| Crystal | Space group | Case | Functional | Remark | Result |
|---|---|---|---|---|---|
| Ca2LiCdGa6 | P-4m2 | 2 + 2 superlattice | DFT (r2SCAN) | - | D_calc 5.098 g/cm³; nearest-neighbor distance averaged over all atoms 2.682 Å; cell parameter a 4.248 Å; lattice parameter c 22.30 Å; mean interatomic distance between lithium and its 4 nearest neighbouring atoms 2.594 Å; mean interatomic distance between cadmium and its 4 nearest neighbouring atoms 2.679 Å |
| Ba₂MgCu₃Sb₂P₂ | Pmm2 | 1 + 1 superlattice | PET-OMAD-S (machine-learned potential) | - | heat of formation -0.56 eV atom⁻¹ |
| Ti2W2C3 | C2/m | - | DFT (PBEsol) | - | D(E) averaged from about 0.4 eV below to about 0.4 eV above EF 0.340 states/eV per atom |
| Ba3STeSe | P2/c | 2 + 2 superlattice | DFT (PBEsol) | - | heat of formation -1.96 eV atom⁻¹ |
| V₂FeRu | Pmma | 2 + 2 superlattice | DFT (PBEsol) | - | mean interatomic distance between iron and its 8 nearest neighbouring atoms 2.480 Å |
| LaGaTeSe | Pm | 4 + 4 superlattice | DFT (PBEsol) | - | heat of formation -1.23 eV atom⁻¹ |
| MgAuB4 | P6/mmm | 2 + 2 superlattice | DFT (PBEsol) | - | D(E) averaged from about 0.4 eV below to about 0.4 eV above EF 0.280 states/eV per atom |
| ordered Ta₀.₅Nb₀.₅As₀.₅P₀.₅ | Pm | 2 + 2 superlattice | PET-MAD-S 1.6 (machine-learned potential) | - | volume 16.6 Å³/atom |
| Cu5Al | P-62m | - | DFT (r2SCAN) | - | volume 11.9 Å³/atom |
| ordered Zr₂Si₀.₅Ge₀.₅ | P4/mbm | 2 + 2 superlattice | DFT (PBEsol) | - | Debye temperature from elastic constants 449.8 K |
| delafossite AgScO₂ | - | - | HISS | doubtful | hole eff. mass (directional harmonic avg.) 0.728 mₑ |
| Sr₂CaMgCd₂Sb₂As₂ | Cm | - | DFT (PBEsol) | - | heat of formation -0.78 eV atom⁻¹ |
| Pb₃SnSe₂Te₂ | Cm | - | PBE0 | - | median energy of optical transitions 3.285 eV |
| ordered ZrIn₀.₅Ga₀.₅ | Cmmm | - | DFT (r2SCAN) | - | D(E) averaged from about 0.4 eV below to about 0.4 eV above EF 0.602 states/eV per atom |
| SnHgSe₂ | - | freestanding sheet, two layers, parallel, Se over Sn | EV93 | doubtful | conduction band minimum below the vacuum level 3.64 eV |
| MoAs2 | C2/m | - | DFT (r2SCAN) | - | mean interatomic distance between molybdenum and its 11 nearest neighbouring atoms 2.801 Å |